hydrogenated amorphous silicon carbonitride (SiCN:H) with 39% H (modelled as Si36N22C28H54), reaction Si-H + CH3OH → Si-OCH3 + H2 of one molecule with one Si-H bond, at one 1.49 Å bond picked as typical, with the attacked Si bonded to 2 H and 2 C, and the leaving H to 1 Si, at the transition state by r2SCAN+rVV10 (remark: the glass is a bond-switching model) → wavenumber of the imaginary mode with the remaining glass immobilised 1015 cm^-1, d(Si–H) between the attacked and leaving atoms 1.72 Å, internuclear distance r between the attacked silicon and the oxygen of the attacking molecule 2.00 Å, distance between the attacking molecule's oxygen and the transferring hydrogen 1.30 Å, H–H distance between the leaving and transferred atoms 0.94 Å